Calculated properties

CuAlSnSe4 (#82), substitutional Ge on the Sn site (Ge_Sn), 1 of 5 replaced by DD-RSH-CAM -> computed widest gap in the density of states around EF 2.051 eV, computed E_gap (HOMO-LUMO) 2.051 eV [expt.: undoped CuAlSnSe4 (tetragonal): band gap 1.9 eV]
CaTlTeI (#160), free-standing 2D crystal, thickness 1 layer by r2SCAN+rVV10 -> ΔEf -1.30 eV atom⁻¹
TiVAl2 (#123) by LDA -> computed energy gap 0.00 eV
Ga7Al7O12F2 (P-1), close pair by r2SCAN -> d_min(F–F) 2.413 Å
BiSF, free-standing 2D crystal by MS0 (remark: doubtful) -> IP 7.23 eV
HfB(001) slab (#63), film thickness 6.4 Å by PBEsol -> WF 3.37 eV
Ta3O7F (#65) by PBEsol -> average volume per atom 12.0 Å³/atom
CdZnTe2 (#156), substitutional vanadium on the Zn site, 1 of 9 replaced by HSE06 (remark: doubtful) -> computed widest gap in the density of states around EF 1.118 eV
RbLiSiF6 (P312), neutral F vacancy, 27-atom cell, from the pure elements by r2SCAN -> defect formation energy 6.61 eV
InCu3O2 (#72), neutral Cu vacancy (V_Cu) (site 1 of 2), supercell size: 36 atoms by r2SCAN -> mean outward relaxation of the nearest neighbours around the defect 0.031 Å, largest displacement of a host atom 0.818 Å
HfAu5(010) slab (#65), film thickness 12.0 Å by SevenNet-l3i5 (machine-learned potential) -> E_surf 0.75 J m-2
TaMo (#99) by HSE12s -> mean density of states in a window of roughly ±0.4 eV centred on EF 0.607 states/eV per atom